DFT results

Formula & Space group & Case & Method & Calculated band-gap energy [eV] \\
\hline
AlGa$_{2}$In$_{3}$P$_{6}$ & Cm & +2.25% isotropic strain within the (001) plane & HSE06@PBE & 1.70 \\
PbFe2TiO6 & R3 & on the lattice of PbFe2SnO6 & PBE & 0.94 \\
TiGeO$_{4}$ & P2$_{1}$/c & uniaxial strain ε = -1.5% along [100] & rev-vdW-DF2 & 1.45 \\
AlGa$_{2}$YN$_{4}$ & P$\bar{4}$2m & - & HSE06@PBE & 2.68 \\